DFT results

## Y3InO6 (space group R-3), (11-23) surface
DFT-r2SCAN results
surface energy: 1.34 J/m2

## SnWO4 (space group Pna21, orthorhombic)
DFT-r2SCAN results
formation energy: -2.02 eV/atom
observed: SnWO4 (phase not stated): formation enthalpy -1163 kJ/mol (298 K)

## CsTmCdTe3 (space group Cmcm)
r2SCAN+rVV10 results
bulk modulus: 23 GPa

## ZrOSe (space group P213, cubic)
DFT-HSE06 results
computed least direct gap: 3.62 eV
computed band gap with spin-orbit coupling: 2.80 eV

## MgCdZn2Se4 (space group I-42m, tetragonal)
r2SCAN+rVV10 results
lattice thermal conductivity in its best direction at 300 K by the Boltzmann equation in r2SCAN: 7.31 W/(m K)

## LiSbO3 (space group R3c, rhombohedral)
DFT-r2SCAN results
lattice thermal conductivity in its best direction at 300 K by the Boltzmann equation in r2SCAN: 22.38 W/(m K)

## ZrTeSe (space group P21/m, monoclinic)
DFT-HSE06 results
magnetic moment: 0.00 μB/atom

## Ga2Se (space group P-3m1)
r2SCAN+rVV10 results
density: 5.94 g/cm³
energy above competing phases: 212 meV/atom
cohesive energy: 3.16 eV/atom
states at Fermi level: 0.28 per eV per atom
observed: Ga2Se (phase not stated): density 5.024 g/cm³

## La3Tl (space group Pm-3m, cubic)
DFT-r2SCAN results
remark: the magnetic order is undecided
largest atomic moment: 0.23 μB
magnetisation: 0.09 T
size of the spin polarisation at Fermi level: 17 %
lead of parallel spins over the best other order: 3 meV per magnetic atom

## BiIn3Te2 (space group I4/mmm, tetragonal)
Boltzmann equation in r2SCAN+rVV10 results
share of the lattice thermal conductivity that is tunnelling between modes at 300 K by the Boltzmann equation in r2SCAN: 6.36 %
mean width of the phonons, as a share of their frequency, at 300 K by the Boltzmann equation in r2SCAN: 3.70 %

## Mn2CrSbO6 (space group R3), temperature: 300, mass of: O, mass: 64.0
Boltzmann equation in the hybrid HSE06, with O's mass set to 64 results
remark: without scattering by spins
lattice thermal conductivity along b at 300 K by the Boltzmann equation in HSE06, with one element's mass changed: 7.18 W/(m K)
lattice thermal conductivity along c at 300 K by the Boltzmann equation in HSE06, with one element's mass changed: 4.16 W/(m K)

## BaSrInSbO6 (space group F-43m, cubic)
ensemble Monte Carlo (on r2SCAN's valleys corrected by HSE06) results
remark: with imaginary phonons left out
drift velocity of electrons at 300 kV/cm: 2.26 10⁷ cm/s

## CaBi (space group P63/mmc, hexagonal)
r2SCAN+rVV10 results
volume: 34.2 Å³/atom

## SrAu2Sb2 (space group P21/m, monoclinic)
r2SCAN+rVV10 results
bulk modulus: 74 GPa

## BaSr3O4 (space group Pm-3m, cubic)
DFT-HSE06 results
computed band gap: 3.93 eV

## Cs2Ba(TeO3)2 (space group R-3m, rhombohedral)
r2SCAN, of the electrons alone, at long wavelengths results
birefringence: 0.111
refractive index: 1.737

## In5SnSb3Te (space group P1)
DFT-r2SCAN results
formation energy: -0.24 eV/atom

## Au2GeF8 (space group P-1, triclinic)
DFT-HSE06 results
computed band gap: 2.98 eV

## Bi3Se2S2 (space group C2/m)
HSE06, intrinsic part, bands filled at 300 K results
spin Hall conductivity in HSE06: 74 ħ/e S/cm
spin Hall conductivity in HSE06 with the spin along its own flow: 173 ħ/e S/cm

## Hf8C5 (space group R-3m, rhombohedral)
DFT-r2SCAN results
volume: 15.2 Å³/atom

## BiIn3S4 (space group Cc, monoclinic)
the Bethe-Salpeter equation for an X-ray absorption spectrum (on r2SCAN's bands) results
remark: at one of S's 4 sites
cross-section at the first peak of the S K edge by the Bethe-Salpeter equation: 0.29 Mb

## ZrNi3Ga2 (space group P6/mmm, hexagonal)
DFT-r2SCAN results
density: 8.13 g/cm³
energy above competing phases: 97 meV/atom
cohesive energy: 4.65 eV/atom
states at Fermi level: 0.56 per eV per atom

## KNdO2 (space group R-3m, rhombohedral)
DFT-r2SCAN results
lattice thermal conductivity in its best direction at 300 K by the Boltzmann equation in r2SCAN: 8.16 W/(m K)

## Sr3SiO5 (101) surface (space group P4/ncc, tetragonal)
DFT-r2SCAN results
surface energy: 1.04 J/m2